Formula; Space group; Functional; Result; measured
Mn6Pd3Pt7; Pm-3m; r2SCAN; "D_calc 14.06 g/cm3; energy relative to competing phases 64 meV atom⁻¹; atomization energy per atom 5.00 eV per atom; density of states at the Fermi level 0.40 per eV per atom"; -
PdIrF7; Imma; PBE; "D_calc 4.86 g/cm3; energy relative to competing phases -20 meV atom⁻¹; atomization energy per atom 3.50 eV per atom; density of states at the Fermi level 0.38 per eV per atom"; -
lithium aluminum oxide; P6₃mc; r2SCAN; "D_calc 3.38 g/cm3; energy relative to competing phases 40 meV atom⁻¹; atomization energy per atom 5.64 eV per atom"; LiAlO2 (phase not stated): density 2.55 g/cm³
Sr₂MnInO₅; Ima2; r2SCAN; "D_calc 5.70 g/cm3; energy relative to competing phases 38 meV atom⁻¹; atomization energy per atom 5.09 eV per atom"; -
NaMoF₄; P2₁/c; r2SCAN; "D_calc 3.86 g/cm3; energy relative to competing phases 8 meV atom⁻¹; atomization energy per atom 4.45 eV per atom"; -
LiCo₆Ge₄P₂; P6/mmm; PBE; "D_calc 7.27 g/cm3; energy relative to competing phases 46 meV atom⁻¹; atomization energy per atom 4.49 eV per atom; density of states at the Fermi level 0.31 per eV per atom"; -
olivine ferric phosphate; -; r²SCAN+rVV10; "D_calc 3.72 g/cm3; atomization energy per atom 5.46 eV per atom"; density 3.75 g/cm³ (η, crystal structure)
Sr₂NiSiO₅; P4/mmm; r2SCAN; "D_calc 5.67 g/cm3; energy relative to competing phases 274 meV atom⁻¹; atomization energy per atom 5.56 eV per atom"; -